When Ni [Fm-3m, cubic] (in shear on (110) along [001], other stresses relaxed) is calculated with GGA-PBEsol (remark: past the first instability in PBEsol), the total magnetization per 1-atom cell under 17.5% shear strain is 0.61 μB, the total magnetization per 1-atom cell under 21% shear strain is 0.61 μB, the total magnetization per 1-atom cell under 24.5% shear strain is 0.61 μB, the total magnetization per 1-atom cell under 28% shear strain is 0.61 μB, the total magnetization per 1-atom cell under 30% shear strain is 0.61 μB and the total magnetization per 1-atom cell under 31.5% shear strain is 0.61 μB.